Simulation summary

amorphous Ga-Zn oxide (Ga:Zn = 5:1), O atom (bonded to 2 Ga and 1 Zn; 3.70 Å from the defect) at interstitial H (charge +1; as a hydroxyl; nearest metals Ga at 2.4 Å, Ga at 2.5 Å, Ga at 2.9 Å, Ga at 3.1 Å and Zn at 3.3 Å); r2SCAN (remark: such values missed their lab check; a learned potential made the glass); ¹⁷O NMR quadrupolar coupling parameter C_Q: 4.80 MHz; electric-field-gradient (EFG) asymmetry η: 0.80